Simulation summary

Compound  Space group  Case  Functional  Remark  Result
TiGe3O8  C2/m  N substituting for O (site 2 of 3), 12.5% N  HSE06  doubtful  computed largest energy gap near the Fermi level 2.893 eV
BaCr2As2  I4/mmm  -  PBEsol  not the ground state  magnetic moment per atom 0.93 μB per atom